formula, case, method, remark, result
MoO(NH)(ad) → Mo(OH)N(ad) step on the Mo/N termination of β-Mo2N(001), -, RPBE//rev-vdW-DF2, -, activation barrier relative to the adsorbed reactant 2.72 eV
reaction Ir(MeCp)(cod)* → Ir(cyclo[C(CH2)CHCHCHCH])(cod)* + H* on Ir(111) precovered with 1.2 (MeCp) per nm², "1.61 nm² cell, cod: 1,5-cyclooctadiene", r2SCAN+rVV10//rev-vdW-DF2, the same calculation in rev-vdW-DF2 missed its lab check on clean surfaces' barriers, activation barrier relative to the adsorbed reactant 0.79 eV
the reaction SiH* → H* + Si* on Mo(110) precovered with 14.3 Si per nm², 1.12 nm² cell, r2SCAN+rVV10//rev-vdW-DF2, the same calculation in rev-vdW-DF2 missed its lab check on clean surfaces' barriers; the surface itself rearranges, "activation barrier relative to the adsorbed reactant 0.38 eV; TS energy shift, covered minus clean surface, gas-referenced 1.20 eV"
the reaction Al(N(CH3)2)3Br* → Al(N(CH3)2)3* + Br* on Al-terminated γ-TiAl(110), -, rev-vdW-DF2, this method missed its lab check, activation barrier relative to the adsorbed reactant 0.91 eV